{"compound": "monoclinic LiAuS2", "space_group": "#12", "method": "DFT (PBEsol)", "shear modulus (Hill average) [GPa]": 18.34, "Young's modulus (Hill average) [GPa]": 48.49, "Poisson's ratio (Hill average)": 0.322}
{"compound": "tetragonal In2CS", "space_group": "#115", "method": "DFT-LDA", "shear modulus (Hill average) [GPa]": 37.88, "Young's modulus (Hill average) [GPa]": 99.58, "elastic constant C11 [GPa]": 162.8, "elastic constant C12 [GPa]": 33.70, "elastic constant C13 [GPa]": 70.00, "elastic constant C33 [GPa]": 132.4}